{"formula": "XeF2 adsorbed on bare TiN(100)", "case": "coverage 0.86 per nm², reacted: split into Xe (on Ti) and 2 × F (on Ti), 2 Xe-F bonds opened", "xc": "vdW-DF2", "remark": "the same calculation in r2SCAN+rVV10 missed its lab check", "adsorption energy with surface reaction, referenced to the gas-phase molecule (exothermic negative) [eV]": -7.82}
{"formula": "CH2CCHC adsorbed on CoSi2(110) exposing both Co and Si atoms", "xc": "rev-vdW-DF2", "q_Bader(ads) [e]": -1.78, "Δφ on adsorption at 1.21 nm² per adsorbate [eV]": -0.21, "highest harmonic wavenumber of the adsorbate [1/cm]": 3090}
{"formula": "low-density amorphous InGaZnO4 (5.24 g/cm³)", "case": "In atom (bonded to 5 O; 3.39 Å from the defect) at interstitial H (charge -1; as H on metal; nearest metals In at 1.8 Å, In at 2.9 Å, Zn at 3.3 Å, In at 3.4 Å and Zn at 3.5 Å)", "xc": "HSE06 on r2SCAN geometries", "remark": "such values missed their lab check, which had only other elements; a learned potential made the glass; usually not the lowest form at this charge", "QCC C_Q for In-115 [MHz]": -178}
{"formula": "GaAs", "sg": "P63mc", "case": "inclusion of four cubically stacked layers on (0001), both faces together, repeated every 59 Å", "xc": "HSE06 on r2SCAN geometries", "remark": "not checked against measurements", "computed energy gap Eg of the pristine crystal (no fault) [eV]": 1.354}
{"formula": "amorphous SiO2 surface with an OH density of 4.1 nm⁻²", "case": "tetrakis(dimethylamido)hafnium adsorbed on a full inhibitor layer of pivalic acid (bound by tBuCOOH + OH* → C5H9O2* + H2O; 2.8 per nm²), 1.45 nm² periodic slab model", "xc": "transition-state theory on optB88-vdW//r2SCAN+rVV10", "remark": "not checked against measurements; one patch of a glass that a learned potential made; the slab has a lower form; with estimated vibrations", "log10 k_des (k_des in s⁻¹) for desorption of the intact molecule at 150 °C": 6.8, "log10 k_des (k_des in s⁻¹) for desorption of the intact molecule at 250 °C": 9.2, "log10 k_des (k_des in s⁻¹) for desorption of the intact molecule at 350 °C": 10.8}
{"formula": "tetragonal (P42/nmc) ZrO2 with In on 6.25% of the cation sites and compensating vacancies on 1.56% of the O sites", "case": "stress-free, one quasi-random Zr30In2O63 cell", "xc": "r2SCAN+rVV10", "remark": "this method missed its lab check", "ΔE relative to the polar Pca2_1 phase [meV per formula unit]": 12.4}
{"formula": "dissociative ionization of gaseous VO(NH2)2 into V(NH2)2 + O⁺ + 2 e⁻ by electron impact", "xc": "ωB97M-V//ωB97X-D3(BJ)", "remark": "not checked against measurements", "0 K thermochemical limit for the reaction [eV]": 20.17}
{"formula": "N2 O1 Si2", "sg": "Cmc2_1, No. 36", "case": "Si vacancy complexed with a N vacancy, charge 0, spin 1/2, about C1 symmetry, nucleus: Si with 2 O at 1.64 to 1.66 Å and 2 N at 1.76 to 1.80 Å, part of the defect, 3.3 Å from the atom with the most spin", "xc": "r2SCAN on HSE06 geometries", "remark": "the isotropic part lacks core polarization", "²⁹Si isotropic hf coupling (Axx + Ayy + Azz)/3 [MHz]": 0.35, "axial spin-dipolar term b of the ²⁹Si A-tensor (A∥ = a_iso + 2b) [MHz]": -0.35}